First-principles data

the gas-phase addition MoO2Br2 + SiH3N(CH3)2 → MoO(N(CH3)2)(SiH3O)Br2 was studied in ωB97X-D3(BJ), where its Mo Hirshfeld charge (first reactant) equals 0.83 e, its bond distance d(Si–N) (reactant 2, reacting bond) equals 1.72 angstrom, its second-reactant Mayer bond order for the Si–N bond that undergoes reaction equals 1.11 and its Hirshfeld atomic charge q(Si) in the second reactant equals 0.34 e.
the gas-phase addition MoO2(acac)2 + BH3 → MoH(O)(BH2O)(acac)2 (acac: acetylacetonate) was studied in ωB97X-D3(BJ), where its Mo Hirshfeld charge (first reactant) equals 0.93 e, its bond distance d(B–H) (reactant 2, reacting bond) equals 1.20 angstrom, its second-reactant Mayer bond order for the B–H bond that undergoes reaction equals 0.98 and its Hirshfeld atomic charge q(B) in the second reactant equals 0.18 e.